{"formula": "Cs₂AgAlCl₆", "sg": "#225", "case": "Ge_Al defect, 1 out of 4", "xc": "MACE-MPA-0 (machine-learned potential)", "ΔE_sub [eV]": 2.47}
{"formula": "gallium monophosphide", "sg": "#166", "case": "(0001) slab, t_film = 6.3 Å", "xc": "PBEsol+D3+SOC", "E_vac − E_VBM [eV]": 4.62, "expt.": "GaP (F-43m): ionisation energy = 6 eV (approximate)"}
{"formula": "Ti₃MoSe₄Te₃S", "sg": "#6", "xc": "PBE+D3(BJ)", "cell volume per atom [Å³/atom]": 21.6}
{"formula": "FeBiI", "sg": "Pmn21", "xc": "PBE", "net magnetization [μB per atom]": 0.73}
{"formula": "C15 Laves phase BaPd₂", "case": "Au_Pd defect, 1 out of 16", "xc": "AM05", "remark": "doubtful: it includes the strain energy of another functional's geometry", "ΔE_sub [eV]": 0.13}
{"formula": "Ni3Cu3Sn2", "sg": "Pmm2", "case": "Pt substituting for Cu (site 2 of 2), 1 in 12", "xc": "PET-OMat-S (machine-learned potential)", "ΔE_sub [eV]": -0.60}
{"formula": "hexagonal LaH₃O₃", "xc": "HSE06@PBE", "calculated band gap [eV]": 5.62}
{"formula": "SnGe₂Si₃N₈", "sg": "#6", "case": "V_Si⁰ defect (site 1 of 3), 28 atoms/cell", "xc": "HSE03", "calculated maximum bandgap in the neighbourhood of the Fermi energy [eV]": 0.665, "calculated electronic gap between occupied and empty levels [eV]": 0.665}